{"formula": "monoclinic BeScO₅H₅", "sg": "Cc", "xc": "r2SCAN+rVV10", "theoretical bandgap [eV]": 5.13}
{"formula": "MoPt2Al7", "sg": "P4mm", "xc": "DFT-r2SCAN", "ρ [g cm⁻³]": 6.86, "decomposition energy ΔE_d (compound minus competing phases) [meV/atom]": 96, "cohesion energy [eV per atom]": 4.84, "density of states at the Fermi level [per eV per atom]": 0.35}
{"formula": "Gd6C2O5", "sg": "C2/m", "xc": "DFT-PBE", "average volume per atom [Å³ per atom]": 16.7}
{"formula": "monoclinic GdRb₃F₆", "sg": "P2₁/c", "xc": "r2SCAN+rVV10", "theoretical bandgap [eV]": 6.15}
{"formula": "tetragonal MoVLiF₆", "sg": "P4₂nm", "xc": "r2SCAN+rVV10", "formation enthalpy [eV per atom]": -2.91}
{"formula": "monoclinic LiCsCl₂", "sg": "C2/c", "xc": "r2SCAN+rVV10", "ρ [g cm⁻³]": 3.03, "decomposition energy ΔE_d (compound minus competing phases) [meV/atom]": 2, "cohesion energy [eV per atom]": 3.49}
{"formula": "Lu3RhPd2Sn3", "sg": "P-62m", "xc": "DFT-r2SCAN", "ρ [g cm⁻³]": 10.79, "cohesion energy [eV per atom]": 4.99, "density of states at the Fermi level [per eV per atom]": 0.35}
{"formula": "cubic MnOs₂Si", "sg": "Fm3̄m", "xc": "DFT-r2SCAN", "ρ [g cm⁻³]": 14.90, "decomposition energy ΔE_d (compound minus competing phases) [meV/atom]": -91, "cohesion energy [eV per atom]": 6.35, "density of states at the Fermi level [per eV per atom]": 0.45}